{"compound": "clean Pd(111)", "system": "ordered monolayer of the thiol C6H6S (R-SH → RS* + ½ H2, R = phenyl)", "method": "BEEF-vdW on rev-vdW-DF2 geometries", "remark": "not checked against measurements; r2SCAN+rVV10's magnetism here may be an artefact; a small difference, which magnifies errors", "reaction energy ΔE_r per molecule inserted into the monolayer (from 3.81 to 4.36 molecules/nm², negative if downhill) [eV]": -0.3, "reaction energy ΔE_r per molecule inserted into the monolayer (from 4.36 to 5.09 molecules/nm², negative if downhill) [eV]": 0.0}
{"compound": "hydroxylated monoclinic HfO2(-111), with 2.3 terminal OH and 2.3 bridging OH per nm²", "system": "reaction O-H* + V(NMe2)4 → O-V(NMe2)3* + HNMe2 (first ligand exchange), 1.31 nm² cell", "method": "r2SCAN+rVV10", "ZPE shift of the forward reaction barrier, from the adsorbed state [eV]": -0.08, "ZPE correction to the transition state energy, referenced to the separated reactants [eV]": -0.07, "change in the pre-reaction adsorption energy on including ZPE [eV]": 0.01, "change in the reaction energy on including ZPE, for separated reactants going to separated products [eV]": 0.00}
{"compound": "clean AlAs(001)-c(4×4)β", "system": "reaction Al(CH3)3(g) → Al(CH3)2* + CH3* (dissociative adsorption) at the two atoms of one dimer (bare As and bare As), mid-block dimer, 1.28 nm² cell", "method": "rev-vdW-DF2//r2SCAN+rVV10", "remark": "not checked against measurements", "initial-state adsorption energy ΔE_ads (negative if energetically favourable) [eV]": -0.57, "E_rxn of the product vs. separated reactants [eV]": -0.94}
{"compound": "fluorinated α-Al2O3(0001), with 15.3 bridging F per nm², then modified (O replaced by 2 F: 2.2 per nm²)", "system": "recoil ejection of AlF from the surface, one trajectory at 0 K in a 1.37 nm² cell, AlF recoiling as a unit along the outward normal with 13.36 eV, with 4 Al-F bonds to the surface and Al 1.34 Å under the highest atom, departing fragment: kicked atoms with clinging ligands, less any broken away", "method": "r2SCAN molecular dynamics", "normal-component kinetic energy of the leaving fragment at 77.43 fs [eV]": 1.82, "normal-component kinetic energy of the leaving fragment at 97.37 fs [eV]": 1.33, "normal-component kinetic energy of the leaving fragment at 118.1 fs [eV]": 1.16}
{"compound": "wurtzite Al₀.₆₇Sc₀.₃₃N(0001) film sandwiched between two Pt(111) electrodes under short-circuit boundary conditions", "system": "8 cation planes thick, ordered alloy with zigzag chains of the rarer cation, fcc Pt strained to fit the film, abrupt single-domain model, polarized from bottom to top, with one N vacancy in the outermost layer at the top interface, one per 55 Å², neutral cell, planes counted from the interface that the polarization points away from", "method": "r2SCAN+rVV10", "remark": "not checked against measurements", "polar cation–anion offset (out of plane, cation plane no. 7) [Å]": 0.45, "polar cation–anion offset (out of plane, cation plane no. 8) [Å]": 0.80}
{"compound": "bare amorphous InGaZnO4", "system": "one impact of a neutral 25 eV Ar atom, incident along the normal, aimed at a point 0.1 Å from the middle of the widest gap between the top atoms, on a line that passes 1.13 Å from O 1.8 Å below the top and 1.83 Å from Zn 2.4 Å below the top, slab at 0 K, depths below the host's highest atom, negative above it", "method": "r2SCAN molecular dynamics", "remark": "one trajectory, not a mean; a learned potential made the glass", "depth of the incident particle at 393.3 fs [Å]": -2.75}
{"compound": "(110) face of tungsten, initially clean, with 14.2 F per nm² added", "system": "one impact of a neutral 15 eV Ar atom, θ_i = 0°, impact parameters 1.68 Å to F (1.6 Å above the top) and 1.37 Å to F (1.3 Å above the top), T = 0 K, depth zero at the host's topmost atom and positive inward", "method": "r2SCAN molecular dynamics", "remark": "one trajectory, not a mean", "distance from the projectile to the nearest atom at 71.4 fs [Å]": 2.19, "distance from the projectile to the nearest atom at 87 fs [Å]": 2.37, "distance from the projectile to the nearest atom at 101.1 fs [Å]": 2.73, "distance from the projectile to the nearest atom at 114.6 fs [Å]": 3.03, "distance from the projectile to the nearest atom at 127.9 fs [Å]": 3.40}
{"compound": "3C-SiC", "space_group": "No. 216", "system": "C_Si–O_C complex, 3C, q = +2, C_3v", "method": "HSE06 at r2SCAN's lattice", "interatomic distance d_C–C from the defect C, averaged over 3 adjacent C atoms [Å]": 1.520, "average O–Si bond length over 3 bonds to the defect O [Å]": 1.842}
{"compound": "a Si dangling bond (backed by three O) near the interface of SiO2 on Si0.5Ge0.5(001) strained to Si", "system": "3.6 Å into the amorphous SiO2 from interface 2, total charge 0, reaction: Si-F + H2O → Si-OH + HF", "method": "r2SCAN+rVV10 + transition-state theory with a kT/h prefactor", "remark": "one path at one site in one model; the products have a lower arrangement; not checked against measurements", "log10 k_−1 (k_−1 in s⁻¹, reverse step, ZPE-corrected) at 125 °C": 6.2, "log10 k_−1 (k_−1 in s⁻¹, reverse step, ZPE-corrected) at 400 °C": 9.2}
{"compound": "non-crystalline Ga-Zn oxide of metal composition Ga:Zn = 5:1", "system": "Ga atom (with a share of the trapped electrons; neighbours O at 1.86, 1.91 and 1.93 Å; nearest metal Ga at 2.54 Å; 3.04 Å from the defect) at interstitial H (charge -1; as a hydroxyl; nearest metals Ga at 2.3 Å, Ga at 2.3 Å, Zn at 3.0 Å, Ga at 3.0 Å and Ga at 3.1 Å)", "method": "LAK ΔSCF on r2SCAN geometries", "remark": "not checked against measurements; a learned potential made the glass; the structure isn't a minimum in HSE06; metals trap two of the electrons; without the cell's charged background, about 0.2 eV higher per unit of positive charge", "ΔBE(Ga 2p) relative to the Ga mean in the defect-free film [eV]": -0.52}
{"compound": "O₃* → O₂* + O* on Rh(211) with 7.5 × 10¹⁴ O atoms/cm² present beforehand", "system": "lateral cell area: 1.07 nm²", "method": "harmonic transition-state theory on optB88-vdW//rev-vdW-DF2", "remark": "the same calculation in rev-vdW-DF2 missed its lab check on clean surfaces' barriers; the layer rearranges into a higher form than its reference, and a lower one may exist; any barrier to entering the layer is left out; no saddle, as the path falls straight to the products", "base-10 logarithm of the reaction probability per incident gas molecule at 300 °C, if not blocked by the layer": 0.0}
{"compound": "As-substituted InGaZnO₄ (R3m, 11.1% of the Zn sublattice, 1.4×10²¹ cm⁻³)", "system": "crystal with Ga layers and Zn layers kept apart, neutral dopants (q = 0) in a periodic array, cell vectors fixed at the undoped r2SCAN lattice, site symmetry 1, no spin-orbit interaction", "method": "HSE06 on r2SCAN geometries", "remark": "not checked against measurements; another form is close in energy, and other methods may prefer it", "Fermi level relative to the conduction band minimum in the rigid-band model of the undoped host with the same number of electrons [eV]": 1.329, "D(E_F) for rigid bands of the pure host at matched electron density [per eV per cm³]": 2e+21}